Compound; Space group; Case; Method; Work function φ [eV]
Hf2W3Re; R-3m; (12-32) surface; r²SCAN; 3.99
LaNi2Al3(20-21) surface; P6/mmm, hexagonal; non-spin-polarized; r²SCAN; 3.63
Sc3PtIn2(11-20) surface; P-3m1, trigonal; -; r²SCAN; 4.12
ZrGaAl2(213) surface; I4/mmm, tetragonal; -; r²SCAN; 3.92